Crystal & Symmetry & System & Functional & Result \\
\hline
Ba3La & Cmmm & - & HISS & density of states within about 0.2 eV of the Fermi energy 1.066 states/eV per atom; G$_{Hill}$ 7.20 GPa; VRH-averaged elastic modulus E 17.92 GPa; ν$_{H}$ 0.245; polycrystalline P-wave velocity 2.320 km/s; speed of sound (shear waves, polycrystal) 1.348 km/s \\
Cu3S2 & R32 & - & DFT (PBEsol) & density of states within about 0.2 eV of the Fermi energy 1.005 states/eV per atom \\
Ti3Te & Pm-3n & - & SCAN+rVV10 & density of states within about 0.2 eV of the Fermi energy 1.419 states/eV per atom \\
Y$_{2}$CuAu & Fm-3m & constrained to the Y$_{2}$CuGa lattice & rSCAN & density of states within about 0.2 eV of the Fermi energy 0.526 states/eV per atom; average Fermi velocity 4.889 10⁵ m/s \\
Hf$_{3}$TiCN$_{3}$ & P4/mmm & - & HSE06 hybrid DFT & density of states within about 0.2 eV of the Fermi energy 0.258 states/eV per atom \\
LiPtIn$_{2}$ & Fm-3m & - & r2SCAN+rVV10 & density of states within about 0.2 eV of the Fermi energy 0.225 states/eV per atom; average Fermi velocity 12.07 10⁵ m/s \\
LaRu2SiP & I4mm & - & AM05 & density of states within about 0.2 eV of the Fermi energy 0.437 states/eV per atom \\
Sc$_{2}$CS & R-3m & constrained to the Sc$_{2}$NS lattice & LDA (VWN) & density of states within about 0.2 eV of the Fermi energy 0.088 states/eV per atom \\
Pt$_{5}$Au & Cmmm & - & DFT-LDA & density of states within about 0.2 eV of the Fermi energy 1.436 states/eV per atom \\
Bi-I & - & uniaxially strained by +1.5% along [1-100] & r2SCAN meta-GGA & density of states within about 0.2 eV of the Fermi energy 0.071 states/eV per atom; energy relative to the unstrained structure 1.138 meV atom⁻¹; σ (uniaxial, tension positive) 0.683 GPa \\
WCu$_{2}$Ni & Pmmm & - & DFT (PBEsol) & density of states within about 0.2 eV of the Fermi energy 0.679 states/eV per atom; G$_{Hill}$ 65.44 GPa; VRH-averaged elastic modulus E 178.8 GPa; directionally averaged bare plasma frequency 5.454 eV; directionally averaged resistivity–mean free path product 8.226 10⁻¹⁶ Ω m²; ν$_{H}$ 0.366 \\
TiVW$_{2}$ & P4/mmm & - & DFT (PBEsol) & density of states within about 0.2 eV of the Fermi energy 1.236 states/eV per atom; average Fermi velocity 4.443 10⁵ m/s; directionally averaged bare plasma frequency 7.625 eV; ab-plane unscreened plasma frequency 7.778 eV; c-axis Drude plasma frequency 7.308 eV; directionally averaged resistivity–mean free path product 4.790 10⁻¹⁶ Ω m² \\